Relaxed structures from a DFT study of these cases:
- the etch step (*Si)(*SiH)2SiH + H2O2(g) → (*Si)(*SiH)2Si(OH) + H2O(g) (H2O2 replacing H) on Si(110), with one H on each top Si atom
- the etch step H2O2(g) → H2O (near the surface, with no covalent bond to it) + O (on the site's own Si and its neighbour H), with the surface's Si-H (the named bond) parted (the first reaction of H2O2 near the Si-H end group's bond of (*Si)(*SiH)2SiH) on Si(110), with one H on each top Si atom

They can include metastable forms, forms that only their symmetry keeps from distorting, and reference structures, such as a clean host or a free molecule. Many lattices were held, and may come from another functional. Learned potentials proposed many of the starting structures, and made any amorphous part.

A slab (26 H, 2 O and 60 Si atoms), relaxed in r2SCAN+rVV10 with the first 24 atoms held:
88
Lattice="11.531 0 0 0 10.8715 0 0 0 27.5" pbc="T T F"
H 0 0.874 6
H 3.844 0.874 6
H 7.687 0.874 6
H 1.922 3.203 6
H 5.766 3.203 6
H 9.609 3.203 6
H 0 6.309 6
H 3.844 6.309 6
H 7.687 6.309 6
H 1.922 8.639 6
H 5.766 8.639 6
H 9.609 8.639 6
Si 0 0 7.214
Si 3.844 0 7.214
Si 7.687 0 7.214
Si 1.922 4.077 7.214
Si 5.766 4.077 7.214
Si 9.609 4.077 7.214
Si 0 5.436 7.214
Si 3.844 5.436 7.214
Si 7.687 5.436 7.214
Si 1.922 9.513 7.214
Si 5.766 9.513 7.214
Si 9.609 9.513 7.214
Si 0 1.361 9.126
Si 3.844 1.361 9.123
Si 7.688 1.36 9.124
Si 1.923 2.719 9.127
Si 5.766 2.718 9.125
Si 9.609 2.718 9.126
Si 0 6.795 9.125
Si 3.845 6.795 9.127
Si 7.687 6.796 9.126
Si 1.922 8.152 9.125
Si 5.766 8.154 9.129
Si 9.609 8.152 9.125
Si 0.001 0 11.042
Si 1.924 4.08 11.043
Si 5.767 4.078 11.043
Si 9.608 4.08 11.043
Si 0 5.433 11.04
Si 3.848 5.439 11.047
Si 7.685 5.439 11.047
Si 1.922 9.512 11.04
Si 5.766 9.512 11.05
Si 9.61 9.512 11.041
Si 3.845 10.869 11.034
Si 7.688 10.869 11.037
Si 3.842 1.359 12.947
Si 0.001 1.36 12.959
Si 7.691 1.357 12.952
Si 1.922 2.719 12.958
Si 5.767 2.712 12.958
Si 9.611 2.718 12.958
Si 0.001 6.789 12.957
Si 3.852 6.8 12.966
Si 7.682 6.802 12.966
Si 1.922 8.145 12.952
Si 9.612 8.149 12.956
Si 5.766 8.174 12.987
Si 1.923 4.083 14.868
Si 5.767 4.087 14.862
Si 9.611 4.084 14.868
Si 0.002 5.425 14.868
Si 3.843 5.427 14.872
Si 7.69 5.428 14.871
Si 1.917 9.511 14.857
Si 5.768 9.549 14.91
Si 9.617 9.515 14.863
Si 0.003 10.86 14.865
Si 3.828 10.863 14.85
Si 7.706 10.867 14.862
H 3.743 0.91 16.028
H 0.012 0.854 16.084
H 7.788 0.897 16.051
H 1.924 3.212 16.083
H 5.761 3.216 16.081
H 9.609 3.213 16.083
H 0.002 6.299 16.081
H 3.848 6.292 16.09
H 7.685 6.293 16.089
H 1.925 8.645 16.074
H 9.613 8.646 16.079
H 5.762 8.67 16.115
H 6.276 1.553 17.369
O 5.893 0.732 17.715
H 4.046 1.069 17.881
O 4.781 1.253 18.488

A slab (26 H, 2 O and 60 Si atoms), relaxed in r2SCAN+rVV10 with the first 24 atoms held:
88
Lattice="11.531 0 0 0 10.8715 0 0 0 27.5" pbc="T T F"
H 0 0.874 6
H 3.844 0.874 6
H 7.687 0.874 6
H 1.922 3.203 6
H 5.766 3.203 6
H 9.609 3.203 6
H 0 6.309 6
H 3.844 6.309 6
H 7.687 6.309 6
H 1.922 8.639 6
H 5.766 8.639 6
H 9.609 8.639 6
Si 0 0 7.214
Si 3.844 0 7.214
Si 7.687 0 7.214
Si 1.922 4.077 7.214
Si 5.766 4.077 7.214
Si 9.609 4.077 7.214
Si 0 5.436 7.214
Si 3.844 5.436 7.214
Si 7.687 5.436 7.214
Si 1.922 9.513 7.214
Si 5.766 9.513 7.214
Si 9.609 9.513 7.214
Si -0.001 1.359 9.125
Si 3.845 1.359 9.126
Si 7.688 1.36 9.126
Si 1.922 2.717 9.126
Si 5.766 2.717 9.123
Si 9.609 2.717 9.125
Si 0 6.796 9.125
Si 3.845 6.797 9.125
Si 7.688 6.795 9.127
Si 1.922 8.153 9.125
Si 5.768 8.154 9.126
Si 9.61 8.153 9.127
Si 7.689 0 11.043
Si 11.53 -0.001 11.043
Si 1.922 4.079 11.042
Si 5.767 4.079 11.038
Si 9.609 4.079 11.04
Si 0 5.437 11.042
Si 3.844 5.437 11.041
Si 7.688 5.437 11.046
Si 1.922 9.515 11.04
Si 5.769 9.512 11.046
Si 9.609 9.511 11.046
Si 3.846 10.87 11.042
Si -0.001 1.362 12.958
Si 3.843 1.359 12.958
Si 7.691 1.363 12.96
Si 1.923 2.718 12.958
Si 5.766 2.715 12.951
Si 9.612 2.724 12.958
Si 0 6.798 12.958
Si 3.845 6.803 12.955
Si 7.689 6.779 12.977
Si 9.605 8.149 12.963
Si 1.92 8.157 12.956
Si 5.773 8.151 12.966
Si 5.761 4.092 14.848
Si 1.923 4.088 14.865
Si 9.62 4.082 14.873
Si 0.004 5.431 14.866
Si 3.84 5.433 14.859
Si 7.694 5.415 14.9
Si 1.92 9.522 14.866
Si 5.766 9.523 14.872
Si 9.61 9.522 14.869
Si -0.001 10.864 14.865
Si 3.842 10.862 14.866
Si 7.688 10.864 14.867
H 5.704 3.186 16.042
H 3.84 0.863 16.081
H 7.689 0.869 16.081
H 11.53 0.862 16.081
H 1.928 3.22 16.082
H 9.67 3.181 16.063
H 0.006 6.302 16.08
H 3.85 6.296 16.079
H 7.679 6.308 16.094
H 1.92 8.65 16.08
H 5.768 8.655 16.089
H 9.61 8.656 16.086
H 5.925 3.928 17.782
O 7.807 3.922 17.773
H 8.068 3.029 18.043
O 6.561 4.077 18.501

A slab (26 H, 2 O and 60 Si atoms), relaxed in r2SCAN+rVV10 with the first 24 atoms held:
88
Lattice="11.531 0 0 0 10.8715 0 0 0 27.5" pbc="T T F"
H 0 0.874 6
H 3.844 0.874 6
H 7.687 0.874 6
H 1.922 3.203 6
H 5.766 3.203 6
H 9.609 3.203 6
H 0 6.309 6
H 3.844 6.309 6
H 7.687 6.309 6
H 1.922 8.639 6
H 5.766 8.639 6
H 9.609 8.639 6
Si 0 0 7.214
Si 3.844 0 7.214
Si 7.687 0 7.214
Si 1.922 4.077 7.214
Si 5.766 4.077 7.214
Si 9.609 4.077 7.214
Si 0 5.436 7.214
Si 3.844 5.436 7.214
Si 7.687 5.436 7.214
Si 1.922 9.513 7.214
Si 5.766 9.513 7.214
Si 9.609 9.513 7.214
Si -0.001 1.359 9.126
Si 3.845 1.36 9.126
Si 7.688 1.361 9.124
Si 1.922 2.717 9.126
Si 5.766 2.718 9.124
Si 9.609 2.718 9.126
Si 0 6.796 9.125
Si 3.844 6.797 9.125
Si 7.688 6.795 9.128
Si 1.922 8.153 9.125
Si 5.767 8.153 9.125
Si 9.609 8.153 9.127
Si 7.687 0 11.04
Si 1.922 4.079 11.042
Si 5.765 4.08 11.038
Si 9.609 4.08 11.042
Si 0 5.437 11.042
Si 3.843 5.438 11.041
Si 7.687 5.437 11.048
Si 1.921 9.515 11.041
Si 5.767 9.512 11.044
Si 9.607 9.511 11.045
Si 3.844 10.87 11.042
Si 11.529 10.87 11.043
Si -0.001 1.362 12.957
Si 3.843 1.361 12.957
Si 7.686 1.367 12.951
Si 1.921 2.719 12.959
Si 5.762 2.722 12.954
Si 9.61 2.721 12.959
Si 0.001 6.799 12.958
Si 3.842 6.798 12.959
Si 7.687 6.782 12.979
Si 5.769 8.148 12.962
Si 9.605 8.149 12.964
Si 1.922 8.158 12.958
Si 1.921 4.088 14.866
Si 5.755 4.079 14.867
Si 9.617 4.082 14.872
Si 0.001 5.431 14.862
Si 3.842 5.429 14.864
Si 7.685 5.408 14.894
Si 1.92 9.524 14.868
Si 5.764 9.521 14.866
Si 9.61 9.523 14.868
Si -0.001 10.866 14.866
Si 3.844 10.865 14.866
Si 7.687 10.862 14.851
H 3.852 0.864 16.083
H 7.698 0.872 16.062
H 11.529 0.865 16.081
H 1.919 3.217 16.08
H 5.706 3.193 16.065
H 9.655 3.198 16.075
H 0.004 6.305 16.075
H 3.842 6.299 16.079
H 7.683 6.285 16.103
H 1.921 8.653 16.083
H 5.77 8.659 16.087
H 9.599 8.665 16.091
H 6.371 1.592 17.515
O 7.632 2.937 17.907
O 6.575 2.045 18.349
H 8.403 2.502 18.297

A slab (26 H, 2 O and 60 Si atoms), relaxed in r2SCAN+rVV10 with the first 24 atoms held:
88
Lattice="11.531 0 0 0 10.8715 0 0 0 27.5" pbc="T T F"
H 0 0.874 6
H 3.844 0.874 6
H 7.687 0.874 6
H 1.922 3.203 6
H 5.766 3.203 6
H 9.609 3.203 6
H 0 6.309 6
H 3.844 6.309 6
H 7.687 6.309 6
H 1.922 8.639 6
H 5.766 8.639 6
H 9.609 8.639 6
Si 0 0 7.214
Si 3.844 0 7.214
Si 7.687 0 7.214
Si 1.922 4.077 7.214
Si 5.766 4.077 7.214
Si 9.609 4.077 7.214
Si 0 5.436 7.214
Si 3.844 5.436 7.214
Si 7.687 5.436 7.214
Si 1.922 9.513 7.214
Si 5.766 9.513 7.214
Si 9.609 9.513 7.214
Si 0 1.358 9.128
Si 3.842 1.361 9.124
Si 7.689 1.36 9.125
Si 1.921 2.718 9.127
Si 5.766 2.716 9.125
Si 9.61 2.718 9.127
Si 0 6.794 9.127
Si 3.844 6.796 9.125
Si 7.688 6.796 9.125
Si 1.921 8.152 9.126
Si 5.766 8.152 9.123
Si 9.61 8.153 9.127
Si 1.921 4.078 11.044
Si 5.766 4.08 11.04
Si 9.61 4.076 11.045
Si -0.001 5.436 11.045
Si 3.843 5.436 11.042
Si 7.689 5.437 11.043
Si 1.922 9.511 11.044
Si 5.767 9.513 11.037
Si 9.608 9.51 11.046
Si -0.001 10.869 11.046
Si 3.844 10.868 11.036
Si 7.688 10.87 11.04
Si 7.689 1.349 12.962
Si 0 1.358 12.963
Si 3.845 1.357 12.951
Si 1.922 2.714 12.958
Si 5.769 2.711 12.953
Si 9.608 2.714 12.961
Si 3.849 6.801 12.957
Si 7.683 6.8 12.96
Si 11.529 6.796 12.964
Si 1.922 8.152 12.963
Si 5.766 8.168 12.961
Si 9.608 8.155 12.968
Si 1.922 4.085 14.864
Si 5.765 4.088 14.852
Si 9.608 4.081 14.87
Si 3.843 5.428 14.861
Si 7.688 5.427 14.867
Si 11.529 5.425 14.87
Si 1.92 9.524 14.87
Si 5.77 9.519 14.887
Si 9.606 9.524 14.878
Si 3.847 10.858 14.857
Si 7.686 10.868 14.885
Si 11.529 10.864 14.874
H 0.01 0.862 16.089
H 3.814 0.89 16.053
H 7.692 0.891 16.079
H 1.928 3.217 16.082
H 5.768 3.22 16.072
H 9.603 3.215 16.088
H 0.002 6.293 16.087
H 3.855 6.292 16.081
H 7.675 6.292 16.085
H 5.756 8.601 16.064
H 1.936 8.66 16.09
H 9.61 8.652 16.091
H 5.196 1.536 17.384
O 5.827 10.698 17.865
O 5.697 1.242 18.162
H 5.209 10.322 18.508

A slab (26 H, 2 O and 60 Si atoms), relaxed in r2SCAN+rVV10 with the first 24 atoms held:
88
Lattice="11.531 0 0 0 10.8715 0 0 0 27.5" pbc="T T F"
H 0 0.874 6
H 3.844 0.874 6
H 7.687 0.874 6
H 1.922 3.203 6
H 5.766 3.203 6
H 9.609 3.203 6
H 0 6.309 6
H 3.844 6.309 6
H 7.687 6.309 6
H 1.922 8.639 6
H 5.766 8.639 6
H 9.609 8.639 6
Si 0 0 7.214
Si 3.844 0 7.214
Si 7.687 0 7.214
Si 1.922 4.077 7.214
Si 5.766 4.077 7.214
Si 9.609 4.077 7.214
Si 0 5.436 7.214
Si 3.844 5.436 7.214
Si 7.687 5.436 7.214
Si 1.922 9.513 7.214
Si 5.766 9.513 7.214
Si 9.609 9.513 7.214
Si 0 1.36 9.125
Si 3.844 1.36 9.127
Si 7.686 1.36 9.126
Si 1.922 2.717 9.126
Si 5.765 2.718 9.128
Si 9.609 2.716 9.125
Si 0.001 6.796 9.126
Si 3.844 6.796 9.124
Si 7.687 6.797 9.123
Si 1.923 8.154 9.127
Si 5.765 8.154 9.125
Si 9.609 8.154 9.126
Si 0.001 0 11.042
Si 3.846 0.004 11.047
Si 7.685 0.003 11.046
Si 1.922 4.075 11.043
Si 5.765 4.076 11.048
Si 9.61 4.076 11.041
Si 0.001 5.434 11.042
Si 3.844 5.433 11.037
Si 7.687 5.433 11.035
Si 1.923 9.516 11.043
Si 5.765 9.515 11.043
Si 9.609 9.516 11.042
Si 7.689 6.794 12.947
Si 0.001 1.357 12.96
Si 3.851 1.366 12.967
Si 7.681 1.366 12.964
Si 1.922 2.715 12.961
Si 5.766 2.738 12.984
Si 9.611 2.714 12.958
Si 0.001 6.794 12.959
Si 3.841 6.791 12.952
Si 5.765 8.148 12.957
Si 1.922 8.152 12.957
Si 9.611 8.152 12.955
Si 1.92 4.083 14.868
Si 5.762 4.106 14.908
Si 9.614 4.081 14.864
Si 0.001 5.425 14.867
Si 3.832 5.434 14.867
Si 7.698 5.427 14.853
Si 1.923 9.518 14.867
Si 5.767 9.519 14.862
Si 9.61 9.519 14.864
Si 0.001 10.86 14.868
Si 3.845 10.861 14.871
Si 7.689 10.862 14.867
H 7.762 6.347 16.035
H -0.001 0.858 16.084
H 3.85 0.851 16.091
H 7.685 0.856 16.085
H 1.926 3.215 16.084
H 5.77 3.222 16.109
H 9.603 3.213 16.081
H 3.765 6.34 16.052
H 11.528 6.296 16.082
H 1.926 8.647 16.081
H 5.771 8.643 16.078
H 9.607 8.647 16.078
O 5.606 5.771 17.714
H 5.252 6.669 17.803
H 7.476 5.931 17.87
O 6.788 5.854 18.552

A slab (26 H, 2 O and 60 Si atoms), relaxed in r2SCAN+rVV10 with the first 24 atoms held:
88
Lattice="11.531 0 0 0 10.8715 0 0 0 27.5" pbc="T T F"
H 0 0.874 6
H 3.844 0.874 6
H 7.687 0.874 6
H 1.922 3.203 6
H 5.766 3.203 6
H 9.609 3.203 6
H 0 6.309 6
H 3.844 6.309 6
H 7.687 6.309 6
H 1.922 8.639 6
H 5.766 8.639 6
H 9.609 8.639 6
Si 0 0 7.214
Si 3.844 0 7.214
Si 7.687 0 7.214
Si 1.922 4.077 7.214
Si 5.766 4.077 7.214
Si 9.609 4.077 7.214
Si 0 5.436 7.214
Si 3.844 5.436 7.214
Si 7.687 5.436 7.214
Si 1.922 9.513 7.214
Si 5.766 9.513 7.214
Si 9.609 9.513 7.214
Si 0 1.36 9.125
Si 3.844 1.36 9.125
Si 7.688 1.36 9.125
Si 1.922 2.718 9.126
Si 5.766 2.717 9.125
Si 9.609 2.718 9.126
Si 0 6.796 9.125
Si 3.844 6.796 9.125
Si 7.687 6.796 9.126
Si 1.922 8.153 9.126
Si 5.765 8.153 9.125
Si 9.609 8.153 9.126
Si 0 0 11.042
Si 3.843 0 11.042
Si 1.922 4.078 11.043
Si 5.765 4.078 11.041
Si 9.609 4.079 11.043
Si 0 5.436 11.043
Si 3.844 5.436 11.043
Si 7.686 5.436 11.044
Si 1.921 9.513 11.043
Si 5.765 9.513 11.043
Si 9.609 9.512 11.043
Si 7.687 10.87 11.041
Si 0 1.361 12.959
Si 3.844 1.361 12.959
Si 7.686 1.366 12.953
Si 1.922 2.719 12.961
Si 5.763 2.723 12.961
Si 9.61 2.72 12.961
Si 0.001 6.793 12.962
Si 3.843 6.794 12.962
Si 7.687 6.791 12.965
Si 9.609 8.149 12.959
Si 1.922 8.153 12.959
Si 5.766 8.151 12.96
Si 1.922 4.085 14.871
Si 5.762 4.083 14.874
Si 9.607 4.083 14.873
Si 3.843 5.427 14.87
Si 7.684 5.423 14.875
Si 11.53 5.423 14.87
Si 1.923 9.519 14.868
Si 5.761 9.522 14.867
Si 9.615 9.519 14.867
Si 0.003 10.863 14.866
Si 3.84 10.867 14.869
Si 7.691 10.857 14.851
H 0.006 0.863 16.08
H 3.844 0.866 16.085
H 7.71 0.865 16.067
H 1.924 3.212 16.083
H 5.749 3.208 16.08
H 9.608 3.207 16.083
H 3.842 6.301 16.082
H 7.687 6.298 16.086
H 11.53 6.298 16.082
H 1.923 8.649 16.083
H 5.77 8.658 16.086
H 9.605 8.654 16.086
H 6.215 0.999 17.272
O 5.776 1.408 18.036
O 6.787 2.384 18.413
H 7.07 2.016 19.261

A slab (26 H, 2 O and 60 Si atoms), relaxed in r2SCAN+rVV10 with the first 24 atoms held:
88
Lattice="11.531 0 0 0 10.8715 0 0 0 27.5" pbc="T T F"
H 0 0.874 6
H 3.844 0.874 6
H 7.687 0.874 6
H 1.922 3.203 6
H 5.766 3.203 6
H 9.609 3.203 6
H 0 6.309 6
H 3.844 6.309 6
H 7.687 6.309 6
H 1.922 8.639 6
H 5.766 8.639 6
H 9.609 8.639 6
Si 0 0 7.214
Si 3.844 0 7.214
Si 7.687 0 7.214
Si 1.922 4.077 7.214
Si 5.766 4.077 7.214
Si 9.609 4.077 7.214
Si 0 5.436 7.214
Si 3.844 5.436 7.214
Si 7.687 5.436 7.214
Si 1.922 9.513 7.214
Si 5.766 9.513 7.214
Si 9.609 9.513 7.214
Si 0 1.36 9.125
Si 3.845 1.36 9.126
Si 7.688 1.36 9.126
Si 1.922 2.717 9.125
Si 5.766 2.718 9.127
Si 9.61 2.717 9.125
Si 0.001 6.796 9.126
Si 3.844 6.796 9.125
Si 7.688 6.796 9.123
Si 1.923 8.154 9.126
Si 5.765 8.153 9.124
Si 9.61 8.154 9.126
Si 0 0 11.041
Si 3.847 0.003 11.045
Si 7.687 0.003 11.046
Si 1.922 4.076 11.043
Si 5.766 4.076 11.047
Si 9.609 4.076 11.042
Si 0 5.434 11.042
Si 3.844 5.433 11.039
Si 7.687 5.434 11.037
Si 1.924 9.516 11.042
Si 5.767 9.514 11.041
Si 9.609 9.515 11.043
Si 0 1.358 12.96
Si 3.85 1.366 12.963
Si 7.684 1.365 12.964
Si 1.922 2.715 12.959
Si 5.767 2.734 12.98
Si 9.61 2.717 12.96
Si 0 6.794 12.96
Si 3.842 6.794 12.953
Si 7.691 6.791 12.953
Si 5.768 8.146 12.953
Si 1.922 8.153 12.956
Si 9.61 8.152 12.958
Si 1.92 4.082 14.867
Si 5.772 4.107 14.896
Si 9.611 4.085 14.867
Si 0.001 5.425 14.868
Si 3.836 5.429 14.862
Si 7.701 5.439 14.869
Si 1.921 9.52 14.865
Si 5.766 9.524 14.854
Si 9.609 9.516 14.869
Si 3.842 10.863 14.867
Si 7.69 10.861 14.868
Si 11.53 10.86 14.868
H 0 0.859 16.083
H 3.848 0.857 16.085
H 7.679 0.853 16.089
H 1.927 3.213 16.082
H 5.768 3.23 16.104
H 9.608 3.215 16.081
H 0.003 6.299 16.08
H 3.79 6.325 16.06
H 7.742 6.335 16.059
H 1.926 8.648 16.08
H 9.604 8.646 16.084
H 5.767 8.652 16.076
H 5.532 6.958 17.215
O 5.67 6.281 17.897
O 6.897 6.766 18.509
H 6.555 7.077 19.358
